Calculated properties

TiPt₃SSe₇ in Pm
functional: PBE+D3(BJ)
cell length a: 6.287 Å
lattice parameter b: 3.669 Å
lattice parameter c: 10.43 Å

Sc2InGaO6 in R3, Sn substituting for Ga, 1 in 4
functional: PBEsol
cell length a: 5.319 Å
lattice parameter c: 14.20 Å
average bond length at the dopant site (6 nearest neighbors): 2.105 Å
change in average atomic volume: 2.305 %